Calculated properties

Formula & Space group & Case & Theory & Remark & Result \\
\hline
α-PbO & P4/nmm & sheet, 1 layer & DFT (LDA) & - & cleavage energy 0.34 J/m2 \\
Co2B & I4/mcm & (101) surface, 6.4 Å film & DFT-PBEsol & - & net magnetic moment 0.72 μB/atom \\
rhombohedral MgS2(11-20) slab & R-3m & 3.9 Å film & MACE-MPA-0+D3(BJ) (machine-learned potential) & - & surface energy 0.74 J/m2 \\
monoclinic GeHf2O8Si & C2 & - & DFT-PBE & doubtful: it relaxed to a cell whose proportions differ from the given one's by over 8% & theoretical widest gap near the Fermi level 4.409 eV; theoretical gap between filled and empty levels 4.409 eV \\